Computed values

r2SCAN+rVV10 gives a LaOCl/WS2 van der Waals heterostructure an interface binding energy of 13.4 meV/Å^2, a separation between the two sheets of 3.34 angstrom and an interfacial dipole of -0.0698 eV. r2SCAN+rVV10 gives a CaFI/ZrNBr van der Waals heterostructure an interface binding energy of 11.2 meV/Å^2, a separation between the two sheets of 3.67 angstrom and an interfacial dipole of 0.0353 eV. r2SCAN+rVV10 predicts that a MgI2/PtSTe van der Waals heterostructure has an interface binding energy of 10.8 meV/Å^2, a separation between the two sheets of 3.92 angstrom and an interfacial dipole of -0.115 eV. r2SCAN+rVV10 gives a MgPSe3/HfS2 van der Waals heterostructure an interface binding energy of 12.9 meV/Å^2, a separation between the two sheets of 3.48 angstrom and an interfacial dipole of -0.0842 eV. r2SCAN+rVV10 predicts that an YOBr/Mo0.25W0.75Se2 van der Waals heterostructure has an interface binding energy of 13.2 meV/Å^2, a separation between the two sheets of 3.59 angstrom and an interfacial dipole of -0.0691 eV. r2SCAN+rVV10 predicts that In2Se3-tet on SnSb2Te4 has an interface binding energy of 13.3 meV/Å^2, a separation between the two sheets of 3.59 angstrom and an interfacial dipole of 0.00753 eV. r2SCAN+rVV10 gives InOCl on MoSTe an interface binding energy of 12.0 meV/Å^2, a separation between the two sheets of 3.63 angstrom and an interfacial dipole of 0.330 eV. r2SCAN+rVV10 predicts that a ScOBr/SnS2 van der Waals heterostructure has an interface binding energy of 10.3 meV/Å^2, a separation between the two sheets of 3.47 angstrom and an interfacial dipole of -0.0342 eV. r2SCAN+rVV10 predicts that MoSeS on ZrSeS has an interface binding energy of 15.4 meV/Å^2, a separation between the two sheets of 3.35 angstrom and an interfacial dipole of -0.0117 eV. r2SCAN+rVV10 predicts that a BiOCl/In2Se3-oct van der Waals heterostructure has an interface binding energy of 11.5 meV/Å^2, a separation between the two sheets of 3.40 angstrom and an interfacial dipole of -0.0622 eV. r2SCAN+rVV10 gives a PtSeS/GeSe van der Waals heterostructure an interface binding energy of 19.6 meV/Å^2, a separation between the two sheets of 3.13 angstrom and an interfacial dipole of 0.303 eV. r2SCAN+rVV10 predicts that a ZrS2/WSe2 van der Waals heterostructure has an interface binding energy of 15.7 meV/Å^2, a separation between the two sheets of 3.37 angstrom and an interfacial dipole of 0.125 eV. r2SCAN+rVV10 gives a Mo0.5W0.5Se2/WSTe van der Waals heterostructure an interface binding energy of 18.3 meV/Å^2, a separation between the two sheets of 3.74 angstrom and an interfacial dipole of 0.122 eV. r2SCAN+rVV10 predicts that SnS2 on HfNCl has an interface binding energy of 12.6 meV/Å^2, a separation between the two sheets of 3.37 angstrom and an interfacial dipole of 0.0556 eV. r2SCAN+rVV10 gives WSeS on MoTe2 an interface binding energy of 17.3 meV/Å^2, a separation between the two sheets of 3.64 angstrom and an interfacial dipole of 0.0724 eV. r2SCAN+rVV10 predicts that LaOI on In2Se3-oct has an interface binding energy of 10.8 meV/Å^2, a separation between the two sheets of 3.64 angstrom and an interfacial dipole of -0.105 eV.